{"compound": "MgInPO4", "space_group": "R-3", "method": "HSE", "theoretical band gap [eV]": 3.76}
{"compound": "KCu2TaS4", "space_group": "P2", "method": "HSE", "theoretical band gap [eV]": 3.05}
{"compound": "ZrScCN", "space_group": "R3m, rhombohedral", "method": "r²SCAN", "magnetic moment [μB per atom]": 0.00}
{"compound": "Bi2CaLi2", "space_group": "I4/mmm, tetragonal", "system": "wavelength: 633, thickness: 10", "method": "r²SCAN", "yellowness b*": -19, "chroma C*": 21, "share of sunlight that a flat surface absorbs [%]": 46, "share of daylight that a film 10 nm thick passes [%]": 61, "width of the hyperbolic range of photon energy [eV]": 1.62}
{"compound": "marcasite-type NaO2", "method": "r2SCAN+rVV10", "theoretical band gap [eV]": 0.75}
{"compound": "KNa(IO3)2", "space_group": "P21", "method": "r²SCAN", "formation energy [eV per atom]": -0.96}
{"compound": "NaKC6Cl", "space_group": "R3m, rhombohedral", "method": "r2SCAN+rVV10", "density [g/cm³]": 2.16, "energy above competing phases [meV/atom]": 21, "cohesive energy [eV/atom]": 6.01, "states at Fermi level [per eV per atom]": 0.22}
{"compound": "BeCO3·H2O", "space_group": "P1", "method": "r²SCAN", "electronic permittivity by r2SCAN": 2.42}
{"compound": "BaBr2Cl4", "space_group": "I422, tetragonal", "method": "HSE", "theoretical least direct gap [eV]": 3.33}
{"compound": "AlGaF6", "space_group": "R-3, rhombohedral", "method": "r2SCAN+rVV10", "lowest optical vibration at Γ [cm⁻¹]": 159, "highest vibration at Γ, with the longitudinal shift [cm⁻¹]": 756}
{"compound": "Ca2Sr2SbBr5", "space_group": "Immm, orthorhombic", "system": "gap: HSE06, wavelength: 589, thickness: 500", "method": "HSE06 (with r2SCAN's spin-orbit coupling added)", "theoretical band gap with spin-orbit coupling [eV]": 2.04, "theoretical excess of the least direct gap over the band gap with spin-orbit coupling [eV]": 0.00}
{"compound": "AlMg4B", "space_group": "P6/mmm, hexagonal", "system": "wavelength: 250, thickness: 10", "method": "GGA-PBE", "chroma C*": 1, "share of sunlight that a flat surface absorbs [%]": 21, "transmittance of daylight through a film 10 nm thick [%]": 23, "width of the hyperbolic range of photon energy [eV]": 0.00, "contrast of the reflectance between polarisations at 250 nm [points]": 4}